Simulation summary

AlIn5Ni2Rh4 in I4/mmm, no. 139, on the lattice of Co4Ni2AlIn5
functional: DFT (r2SCAN)
DOS within ~0.4 eV of EF: 0.363 states/eV per atom

BaO4Sr3 in Pm-3m, no. 221, +2% biaxial strain in the (001) plane
functional: DFT (r2SCAN)
lowest optical-branch frequency at the BZ center (negative for an imaginary mode): 59.96 cm^-1

GeO3Zn in R-3, no. 148, on the lattice of ZnSnO3
functional: HISS
computed energy band gap: 3.87 eV

GePtTa in P2_1/m, no. 11, on the lattice of VPtGe
functional: hybrid DFT (HSE06)
DOS within ~0.2 eV of EF: 0.269 states/eV per atom

BiHfZr in I4/mmm, no. 139
functional: PET-OMAD-S (machine-learned potential)
bulk elastic modulus: 101 GPa

Au2Cs3P2Rb in Pm, no. 6
functional: vdW-DF-cx
conduction-band effective mass: 0.42 mₑ

CdSeSn4Te4 in R3m, no. 160
functional: DFT (r2SCAN)
remark: doubtful: differences from other cells or methods may come from unequal k-meshes, smearings or other settings; without LO-TO splitting
highest-frequency Γ mode without LO–TO splitting: 140 cm^-1

Al4Cu3W in Cmmm, no. 65
functional: DFT (PBEsol)
atomic volume: 13.4 Å^3/atom